At the r²SCAN level, BaSrPCl (R3m) shows a bulk elastic modulus of 32 GPa.
According to HSE, Ti2HfC (P63/mmc) has a bulk elastic modulus of 145 GPa.
According to r²SCAN, Mn2SbBi (R-3m) (with the lattice vectors of Sc2SbBi) has a bulk elastic modulus of 35 GPa.
According to r²SCAN, Ti5Ir6Al (Immm) has a bulk elastic modulus of 246 GPa.
According to GGA-PBEsol, CaPt4Ag (F-43m) has a bulk elastic modulus of 173 GPa.
At the PET-OMAD-S (machine-learned potential) level, Y4PbPTe2 (Imma) shows a bulk elastic modulus of 71 GPa.
According to PET-OMat-S (machine-learned potential), CsRbNiH4 (I-4m2) has a bulk elastic modulus of 13 GPa.
At the SevenNet-l3i5 (machine-learned potential) level, Sr2CdO3 (I4/mmm) shows a bulk elastic modulus of 85 GPa.